{"formula": "Y3Ru4Zn2Sn5", "sg": "Immm, No. 71", "xc": "r2SCAN meta-GGA", "cell volume per atom [A^3/atom]": 20.1}